WC gives cubic Tl₂SiCl₆ (Fm3̄m) an electron effective mass of 0.49 mₑ. PBEsol+D3(BJ) predicts that rhombohedral zinc silicon nitride (R3̄m) (+2.4% [0001] uniaxial strain, lateral dimensions fixed) has an electron effective mass of 0.45 mₑ. LDA gives tetragonal ordered CaSe₀.₈Te₀.₂ (I4/m) (remark: doubtful) an electron effective mass of 0.40 mₑ. r2SCAN+rVV10 gives orthorhombic Ca₂Mg₂AsSe₂Cl (Imm2) an electron effective mass of 0.25 mₑ. PBEsol gives Li2YAlO4 (I-42m) an electron effective mass of 0.45 mₑ. PBEsol gives monoclinic Mg₂Si₂PSb₃ (C2) an electron effective mass of 0.26 mₑ. HISS gives triclinic Ag₂Zn₂In₂Te₃Se₃ (P1) an electron effective mass of 0.12 mₑ. r2SCAN gives triclinic LuIn₂AuO₆ (P1̄) an electron effective mass of 1.00 mₑ. PBEsol predicts that monoclinic La₄S₄TeSe (C2/m) has an electron effective mass of 0.70 mₑ. rVV10 predicts that monoclinic In₂PbCl₂Br₂ (C2/m) has an electron effective mass of 0.50 mₑ. PBEsol gives rhombohedral Cd₂Mg₃S₃Se₂ (R3m) an electron effective mass of 0.16 mₑ. r2SCAN gives rhombohedral ordered Mg₀.₆Hg₀.₄O (R3̄m) an electron effective mass of 0.21 mₑ.